Calculated properties

At the rev-vdW-DF2 level, Ca5RhPd4 in P4/mmm (remark: doubtful: it includes the strain energy of another functional's geometry) shows a ΔH_f of -0.60 eV atom⁻¹.

According to HISS, Ta9MoNb2C6 in P3m1 (long dopant–dopant distance) has a near-Fermi-level density of states (DOS, window half-width ≈ 0.4 eV) of 0.255 states/eV per atom.

At the DFT-PBEsol level, W3SeO12 in R-3 (remark: doubtful) shows an electron effective mass m* of 0.84 m0.

At the DFT-PBEsol level, a neutral N interstitial defect (N_{i}) in NpSbSe in P4/nmm (24 atoms/cell) shows a near-Fermi-level density of states (DOS, window half-width ≈ 0.4 eV) of 1.955 states/eV per atom, a spin polarization near E_F of 89.91 %, a total spin magnetic moment of the cell of 29.23 Bohr magnetons and a maximum site-projected spin moment of 3.520 Bohr magnetons.

According to PET-OMAD-S (machine-learned potential), Ga replacing Zn (GaZn) in Mg3Pt3Zn2 in P63/mcm (on 1 of 8 sublattice sites) has a substitution energy of -0.26 eV.

At the DFT-PBEsol level, a Ga2AlBAs4(010) slab in Cm (3.8-Å-thick slab) shows a surface energy γ of 0.56 J/m^2.

At the DFT (r2SCAN) level, N replacing O (N_{O}) (next to 2 Si) in V2Si2O7 in Fd-3m (on 1 of 28 sublattice sites) shows a unit cell dimension a of 9.122 angstrom, a mean distance between the dopant and its 2 nearest neighbours of 1.800 angstrom and an atomic volume change ΔΩ/Ω_0 of 0.216 %.

At the hybrid DFT (HSE06) level, a (100) surface slab of Ca3Mg2Al7 (~14 Å thick, indexed on the ordered crystal's axes, outermost Al replaced by Cd) (remark: doubtful: a label or description may not fit the structure that was computed) shows a near-Fermi-level density of states (DOS, window half-width ≈ 0.2 eV) of 0.401 states/eV per atom.

According to HISS+SOC, ordered MoS0.6Se1.4 in Cm has a calculated smallest direct gap of 1.955 eV.

At the DFT (r2SCAN) level, a neutral Ga monovacancy (VGa) in GaAlAsSb in P-4m2 (32 atoms/cell) shows a mean outward NN displacement Δr around the defect of -0.223 angstrom and a largest displacement of a host atom of 0.335 angstrom.

At the DFT (r2SCAN) level, a NiPtBi2(11-20) slab in P-3m1 (8.5-Å-thick slab) shows a surface energy γ of 0.74 J/m^2.

According to HSE03, neutral antisite Pt on the Ni sublattice (PtNi) (site 4 of 4) in Mn2PtNi9 in Cmmm (24 atoms/cell) has a near-Fermi-level density of states (DOS, window half-width ≈ 0.4 eV) of 0.351 states/eV per atom, a spin polarization near E_F of -35.51 %, a total spin magnetic moment of the cell of 31.24 Bohr magnetons and a maximum site-projected spin moment of 3.941 Bohr magnetons.

At the hybrid DFT (HSE06) level, Sr2ZnSbP in Ima2 shows an average bond length from P to its 2 closest atoms of 2.523 angstrom.

According to HSE12s, a MgAgInSe3(010) slab in Cm (6.4-Å-thick slab) has a calculated smallest direct gap of 2.313 eV.

According to r2SCAN+D3(BJ), N replacing S (NS) (site 4 of 7) in NbW3S7Te in P3m1 (on 1 of 21 sublattice sites) has a unit cell dimension a of 3.240 angstrom, a length of lattice vector c of 24.97 angstrom, a mean distance between the dopant and its 3 nearest neighbours of 2.021 angstrom and an atomic volume change ΔΩ/Ω_0 of -1.037 %.

According to DFT (r2SCAN), Ag2Al2SeS3 in C2 (remark: doubtful) has a hole effective mass (harmonic mean over directions) of 1.159 m0.

According to r2SCAN-L, Cu substituting for Pt in Mg4Pt2PdAu in R-3m (1 in 8) (remark: doubtful: it includes the strain energy of another functional's geometry) has a substitution energy of 1.60 eV.

At the RPA@r2SCAN level, Sr2TaNbN2O4 in I4 shows a ΔH_mix relative to SrNbNO2 (I4cm) and SrTaNO2 (I4cm) of 1.340 meV atom⁻¹.

At the DFT (r2SCAN) level, Zn replacing Au (ZnAu) (site 2 of 3) in La2Au4Ga3Al in C222 (on 1 of 12 sublattice sites) shows a near-Fermi-level density of states (DOS, window half-width ≈ 0.4 eV) of 0.457 states/eV per atom.

According to r2SCAN-L, a 2D form of Cu2CrSe4 in P-42m (2-layer stack) has an EA of 4.82 eV.

At the r2SCAN+D3(BJ)-ATM level, Si substituting for O (site 3 of 5) in monoclinic Y2O3 in C2/m (1 in 27) shows a substitution energy of 10.63 eV.

At the r2SCAN+SOC level, Ba4BiI5 in Immm shows an electron effective mass m* of 0.43 m0.

At the r2SCAN+D3(BJ) level, VPt3S4Se4 in Pm shows a ΔH_f of -0.57 eV atom⁻¹.

According to DFT (r2SCAN), LaLuTa2N4O2 in Fmm2 (remark: doubtful: the cell and its end members may not have kept one structure) has a ΔH_mix relative to LaTaN2O (Fmmm) and LuTaN2O (Fmmm) of 2.019 meV atom⁻¹.